{"compound": "monoclinic HfO2", "system": "oxygen-site selenium, O site type: 3 × Hf at mean 2.08 Å, spin polarization 0 μB at q = +2 and 1 μB at q = +1", "method": "hybrid DFT (HSE06)", "remark": "it has rearranged away from the named sites; one charge is never the lowest (negative U); the host also self-traps holes; such barriers missed their lab check, and real ones can be far lower", "height of the crossing point above the initial-state minimum in the configuration coordinate diagram, hole capture at q = +1 [eV]": 0.09, "ΔE_b for h⁺ capture (Marcus), initial charge state +1 [eV]": 0.04}
{"compound": "quartz (SiO2)", "space_group": "P3221", "system": "silicon-site niobium, net magnetization 1 μB (q = 0), 2 μB (q = -1)", "method": "DD-r2SCAN", "remark": "such barriers missed their lab check, and real ones can be far lower", "classical barrier for electron capture at charge state 0 (configuration-coordinate diagram) [eV]": 0.21, "electron capture barrier from Marcus theory (initial charge state 0) [eV]": 0.17}